Simulation summary

Calculations on the band of the bend of SiH bonded to three Si (2 modes per cell) at the reacting site after the step PH3(g) → PH2* + H* (at two neighbouring top atoms (bare Si and bare Si)) on otherwise H-passivated (111) surface of Si (supercell cross-section 1.2 nm²) with r2SCAN+rVV10 (remark: not checked against measurements; this method's intensities are noisy on Si and Ge, and weak ones by twofold or more; the product may have lower forms) yield an absolute IR intensity A per cell (E-field perpendicular to the surface) of 0.0 km/mol.